Computed values

| formula | space group | system | method | remark | result | lab value |
|---|---|---|---|---|---|---|
| Bi8Cu3Y4 | P-4m2 | - | r2SCAN+rVV10 | another defect is cheaper | lowest antisite pair formation energy 2.19 eV | - |
| Hf5Ge4 | Pnma | - | OFR2 | - | ΔE_f -0.73 eV/atom | - |
| yttrium diselenide (YSe2) | C2/m | - | r2SCAN meta-GGA | - | theoretical density 5.14 g/cc; decomposition energy ΔE_d (compound minus competing phases) 26 meV/atom; cohesive energy 4.87 eV/atom | - |
| Au4Pd7Ce | P-1 | (101)-oriented surface | r2SCAN meta-GGA | - | surface formation energy 1.18 J m-2 | - |
| Na2CeMnO4 | P2/m | - | r2SCAN+U | - | modulus of elasticity in shear 46 GPa; E-modulus 118 GPa | - |
| SnIn6Pt2Ce | I4/mmm | (105)-oriented surface | RPBE | - | surface formation energy 0.62 J m-2 | - |
| ordered Mg0.5Hg0.25Cd0.0625Zn0.1875S | I-4m2 | (001)-oriented surface | r2SCAN meta-GGA | - | surface formation energy 0.68 J m-2 | - |
| Cr2GaC MAX phase | P63/mmc | no spin | r2SCAN meta-GGA | - | theoretical density 7.08 g/cc; cohesive energy 4.36 eV/atom; DOS(E_F) 0.698 per eV per atom | Cr2GaC (P63/mmc): density 6.81 g/cm³ (theoretical density from lattice parameters) |
| CdZnSi2Sb4 | I-4 | - | r2SCAN meta-GGA | - | volume 28.9 Å^3/atom | - |
| ordered In0.875Ga0.125P | F-43m | H interstitial (H_i) | the study of a defect in DD-RSH-CAM (with r2SCAN+rVV10's lattice and size correction) | - | DD-RSH-CAM donor ionization energy 0.15 eV; E_A − E_VBM of the defect (DD-RSH-CAM) 1.31 eV; distance of the deepest charge transition level from the closer band edge, calculated with DD-RSH-CAM 0.15 eV; E_f(H_i⁺) at the VBM (DD-RSH-CAM, relative to H2 gas) 0.81 eV | - |
| Cu8Sn3RuSe4S8 | Cm | - | r2SCAN meta-GGA | - | magnetic moment 0.00 Bohr magnetons per atom | - |
| rock-salt lanthanum monosulfide | Fm-3m | (100)-oriented surface | r2SCAN+rVV10 | - | work function 2.13 eV | LaS (phase not stated): work function 4.15 eV (1700 K, thermionic emission) |
| Ba3P2Se4O4 | P-1 | - | G0W0 with the Bethe-Salpeter equation (from r2SCAN) | - | calculated optical gap E_opt from G_0W_0 plus the Bethe-Salpeter equation 2.68 eV; energy of the lowest-lying direct excitonic state at the G₀W₀+BSE level 2.68 eV; calculated exciton binding energy included in the optical gap 0.40 eV | - |
| Mn2BaO3 | Immm | (010)-oriented surface | r2SCAN meta-GGA | - | H adsorption energy (r2SCAN) 0.553 eV; r²SCAN adsorption energy of CO -0.35 eV; r2SCAN adsorption energy of H relative to that of CO 0.91 eV | - |
| V2SiC | P63/mmc | - | r2SCAN meta-GGA | - | magnetic moment 0.00 Bohr magnetons per atom | - |
| InMg8Sb7F40 | P1 | - | HSE06 hybrid DFT | - | calculated VBM–CBM gap 5.45 eV | - |